crystal & case & method & remark & average cation charge from Bader analysis in cation layer 7 [e] & average cation charge from Bader analysis in cation layer 8 [e] \\
\hline
polar Pca2_1 ZrO₂(001) slab between the (110) faces of two molybdenum electrodes shorted together & 8 cation planes thick, bcc Mo strained to fit the film, abrupt single-domain model, polarization counted from cubic fluorite, with 1/2 H added for each outermost cation at its top interface, polarized away from the top interface, planes counted from the interface that the polarization points away from & r²SCAN+rVV10 & not checked against measurements & 2.67 & 2.28 \\